Computed values

We ran PBEsol on Sc₂InGaN₄ (P2₁/m) and found that its volume is 11.1 Å³ per atom.